First-principles data

In4Ga3AlN8 in P3m1 by DFT (PBEsol) => calculated highest occupied to lowest unoccupied eigenvalue gap 0.137 eV
In2Ga2P3Sb in Cmm2, no. 35 by DFT (PBEsol) => calculated highest occupied to lowest unoccupied eigenvalue gap 0.000 eV
WMoS2Se2 in Pm, no. 6, neutral sulfur vacancy (V_S) (site 2 of 4), supercell size: 24 atoms by GFN1-xTB (tight binding) (remark: doubtful: it relaxed to a cell whose proportions differ from the given one's by over 8%) => calculated highest occupied to lowest unoccupied eigenvalue gap 0.135 eV
Al4Se3S in P3m1, no. 156, substitutional iron on the aluminum site (Fe_Al) (site 2 of 4), sublattice concentration 1/16 by PBE+rVV10L+U => calculated highest occupied to lowest unoccupied eigenvalue gap 0.040 eV
Ga3AsSb2 in Imm2, no. 44 by DFT (PBEsol) => calculated highest occupied to lowest unoccupied eigenvalue gap 0.000 eV
Cs2SnBrI5 in I4mm, Nb substituting for Sn, 1 in 4 by PBE0 => calculated highest occupied to lowest unoccupied eigenvalue gap 1.536 eV, total magnetization of the cell 1 μB, maximum site-projected spin moment 0.868 μB
hexagonal Na3Sb in P63/mmc, neutral Cu interstitial, 24-atom cell by DFT-LDA => calculated highest occupied to lowest unoccupied eigenvalue gap 0.000 eV
In2Ga2As3Sb in P3m1, no. 156, neutral indium vacancy (V_In) (next to 1 As and 3 Sb), supercell size: 32 atoms by rev-vdW-DF2 => calculated highest occupied to lowest unoccupied eigenvalue gap 0.000 eV